{"formula": "Y2Ge3N4O3 (100) surface", "sg": "P-421m, #113", "case": "7.8 Å film", "xc": "PBEsol", "surface energy per unit area [J/m²]": 1.94}
{"formula": "FeAl6", "sg": "Cmcm, #63", "xc": "MACE-MPA-0 (machine-learned potential)", "formation enthalpy [eV per atom]": -0.21}
{"formula": "Cd5OS4", "sg": "I-4m2, #119", "case": "tellurium atom occupying a sulfur lattice site (site 2 of 2), 1 in 12", "xc": "PBEsol", "remark": "doubtful: it relaxed to a cell whose proportions differ from the given one's by over 8%", "substitution energy [eV]": 0.88}
{"formula": "ScSb3Se4Te2", "sg": "Pm, #6", "xc": "LDA", "directionally averaged hole effective mass (harmonic mean) [m₀]": 0.202}
{"formula": "SrHN (110) surface", "sg": "I4mm, #107", "case": "10.6 Å film", "xc": "PBEsol", "remark": "doubtful: the cell isn't fully relaxed", "surface energy per unit area [J/m²]": 0.24}
{"formula": "stannite Cu2HgGeS4", "sg": "I-42m, #121", "case": "bismuth atom occupying a sulfur lattice site, 1 in 16", "xc": "PBEsol+D3", "calculated E_gap (HOMO-LUMO) [eV]": 0.000}
{"formula": "Ti2TaMoSi4", "sg": "Pmm2, #25", "case": "neutral molybdenum vacancy, 32-atom cell, from the pure elements", "xc": "r²SCAN", "ΔE_f [eV]": 1.96}
{"formula": "Zr6C2N (101) surface", "sg": "P42/mnm, #136", "case": "9.5 Å film", "xc": "PBEsol", "surface energy per unit area [J/m²]": 2.51}
{"formula": "ZnGeO3", "sg": "Pnma", "case": "B substituting for Ge, 12.5% B", "xc": "r²SCAN", "remark": "doubtful: the cell isn't fully relaxed", "total spin moment per cell [μ_B]": 1, "maximum local spin moment [μ_B]": 0.410}
{"formula": "MgNiZn11", "sg": "P-1, #2", "case": "gallium atom occupying a zinc lattice site (next to 10 Zn), 1 in 22", "xc": "LDA", "density of states N(E) averaged over approximately E_F ± 0.4 eV [states/eV per atom]": 0.307}
{"formula": "In2Ga3AlSb6", "sg": "P-4m2, #115", "case": "thallium atom occupying an indium lattice site, 25% Tl", "xc": "HSE06", "calculated max. energy gap near E_F [eV]": 0.455, "calculated E_gap (HOMO-LUMO) [eV]": 0.455}
{"formula": "Bi2Te3", "sg": "Pnma, #62", "case": "atomically thin sheet, 2 layers", "xc": "r2SCAN+D3(BJ)", "energy of cleavage [J/m²]": 0.40}